formula, symmetry, system, theory, result
ruthenium aluminide, Pm-3m, "randomly distributed substitutional Ni on Ru sites, 2.8 per 100 lattice sites, or 6% of the Ru sites", PBEsol, typical d_NN(Ni–Ni) 4.64 angstrom; typical interatomic distance from nickel to the closest ruthenium atom 2.93 angstrom; typical interatomic distance from nickel to the closest aluminum atom 2.57 angstrom; typical d_NN(Ru–Ru) 2.97 angstrom; typical interatomic distance from ruthenium to the closest aluminum atom 2.57 angstrom; typical d_NN(Al–Al) 2.96 angstrom
nickel monoaluminide, Pm-3m, "randomly distributed substitutional Pt on Ni sites, 25.0 per 100 lattice sites, or 50% of the Ni sites", PBEsol, typical d_NN(Ni–Ni) 2.92 angstrom; typical interatomic distance from nickel to the closest platinum atom 2.90 angstrom; typical interatomic distance from nickel to the closest aluminum atom 2.49 angstrom; typical d_NN(Pt–Pt) 2.95 angstrom; typical interatomic distance from platinum to the closest aluminum atom 2.56 angstrom; typical d_NN(Al–Al) 2.83 angstrom